Simulation summary

r2SCAN predicts that HfNH [F4̄3m, No. 216] has a heat of formation of -1.40 eV atom⁻¹.